Computed values

hybrid DFT (HSE06) run on hexagonal VMo2AlC2 (P6_3/mmc, No. 194) finished: average DOS within approximately ±0.4 eV of the Fermi level = 0.469 states/eV per atom
hybrid DFT (HSE06) run on monoclinic Hf3TaPd2Si4 (Cm, No. 8) finished: average DOS within approximately ±0.4 eV of the Fermi level = 0.365 states/eV per atom, energy of mixing ΔE_mix (reference states: Hf2PdSi2 and Ta2PdSi2, both in space group Immm) = -2.786 meV atom⁻¹
DFT (r2SCAN) run on triclinic TaSb2 (P-1, No. 2) finished: average DOS within approximately ±0.4 eV of the Fermi level = 0.170 states/eV per atom
DFT (r2SCAN) run on tetragonal Nb2Ag (P4/nmm, No. 129) finished: average DOS within approximately ±0.4 eV of the Fermi level = 0.814 states/eV per atom, ω_max(Γ) of the simulation cell = 229.3 1/cm
rVV10 run on trigonal P (P-3m1, No. 164) finished: average DOS within approximately ±0.4 eV of the Fermi level = 0.137 states/eV per atom
DFT (r2SCAN) run on cubic Mg3ZnSi2 (Pn-3m, No. 224) finished: average DOS within approximately ±0.4 eV of the Fermi level = 0.136 states/eV per atom, ω_max(Γ) of the simulation cell = 347.5 1/cm, energy of mixing ΔE_mix (reference states: Mg2Si and Zn2Si, both in space group Fm-3m) = 21.88 meV atom⁻¹
N12 run on tetragonal TaNb2Mo2Rh (I4mm, No. 107), at p = 16 GPa finished: average DOS within approximately ±0.4 eV of the Fermi level = 0.673 states/eV per atom
DFT (LDA) run on orthorhombic TiAl (Pmma, No. 51) finished: average DOS within approximately ±0.4 eV of the Fermi level = 0.972 states/eV per atom